Calculated properties

Compound, Space group, Case, Functional, Remark, Result
corundum (aluminum oxide), -, "selenium at the oxygen position (Se_O), net spin 1 μB at charge +3 and 0 μB at charge +2, in a metastable form at charge +3 and +2", HISS, one charge is never the lowest (negative U); such values missed their lab check, "vertical photoluminescence energy for electron capture at charge +3 3.90 eV; vertical photoionization energy for electron emission from charge state +2 8.53 eV; vertical emission energy for radiative capture of a hole by the defect in charge state +2 0.92 eV; E_opt (vertical), hole photoionization to the valence band from charge +3 5.54 eV"
reaction Ru(PhEt)(chd)* → Ru(cyclo[C(CHCH3)CHCHCHCHCH])(chd)* + H* on Ru(0001) precovered with 5.0 O per nm², -, "1.59 nm² cell, PhEt: ethylbenzene, chd: 1,3-cyclohexadiene", r²SCAN+rVV10//rev-vdW-DF2, the same calculation in rev-vdW-DF2 missed its lab check on clean surfaces' barriers, "transition-state energy relative to the adsorbed reactant 0.43 eV; transition-state energy relative to that on the clean surface, both referenced to the gas phase 0.32 eV"
"OH-terminated α-cristobalite SiO2(101), 4.9 single SiOH/nm²", -, "reaction O-HfBr3* + H2O → O-HfBr2(OH)* + HBr (co-reactant's ligand exchange; following O-H* + HfBr4 → O-HfBr3* + HBr; the grafted Hf is bonded to one O and one OH of the surface), 1.63 nm² supercell", transition-state theory on ωB97M-V//r²SCAN+rVV10, r2SCAN+rVV10 missed its lab check on barriers; the products lie above the transition state, log10 of the rate coefficient in s⁻¹ for crossing the barrier out of the adsorbed state at 400 °C 7.1
an O vacancy near the interface of orthorhombic HfO2(100) on amorphous SiO2, -, "0.7 Å into the orthorhombic HfO2 from interface 1, total charge 0, reaction: among the atoms of the O vacancy + H2, a step that breaks O-Si and forms Hf-O and Hf-H", r²SCAN+rVV10, one path at one site in one model; not checked against measurements, energy of the reaction-path end point relative to the neutral site and H2 at infinite separation -1.54 eV
the aqueous oxidation of the Si-Si bond of Si(GeH3)(SiH3)(OH)-SiH3 (a cluster model of SiGe) by peracetic acid, -, "3 further explicit waters, etchant at 1 mol/L, multistep oxidation", r²SCAN-D4/SMD//B3LYP-D4, this method missed its lab check, "G_rel of the product complex (25 °C, reference: infinitely separated reactants) -489.2 kJ mol⁻¹"
bixbyite In2O3, Ia-3, "Be on In's site, C2-symmetric In site, charge -1, Be relaxed off the site, no free-carrier scattering, 1e20 defects/cm³", HSE06 (partly with r²SCAN force constants) + T-matrix and Boltzmann transport, the same calculation in r2SCAN missed its lab check on dopants that give free carriers; the defect's scattering is probably a little low, "κL (300 K, defect IFC perturbation only) 10.4 W/(m K)"
gaseous SrCl2, -, name: strontium dichloride, B2GP-PLYP-D3(BJ)//ωB97X-D3(BJ), not checked against measurements, vertical ionisation energy (VIE) 10.23 eV; IE_ad 9.27 eV; vertical electron affinity EA_v 0.97 eV; adiabatic electron affinity Eea 1.11 eV; anion VDE 1.24 eV
"hydroxylated m-HfO2 (-111) surface, terminal OH density 2.3 nm⁻² and bridging OH density 2.3 nm⁻², following replacement of 1.5 OH nm⁻² by Cl", -, "reaction OH(surface) + HCl(g) → Cl(surface) + H2O(g), 1.31 nm² supercell", r²SCAN+rVV10, not checked against measurements, "mean differential reaction energy over the range from zero to this coverage -0.55 eV; avg. reaction energy, initial coverage 0.8 nm⁻², final coverage as stated -0.54 eV"